{"compound": "hafnium germanate", "space_group": "No. 5", "method": "HSE06", "calculated least direct gap [eV]": 4.88, "calculated band gap with spin-orbit coupling [eV]": 4.87}
{"compound": "LiGaO2", "space_group": "Pna21", "method": "HSE06", "calculated least direct gap [eV]": 5.09, "calculated band gap with spin-orbit coupling [eV]": 5.09, "lab value": "band gap = 5.6 eV (orthorhombic)"}
{"compound": "Sr2Ca(BO3)2", "space_group": "No. 12", "method": "HSE06", "calculated least direct gap [eV]": 5.66, "density [g/cm³]": 3.99, "energy above competing phases [meV/atom]": 10}
{"compound": "HfZrGeO6", "space_group": "No. 150", "method": "HSE06", "calculated least direct gap [eV]": 5.25}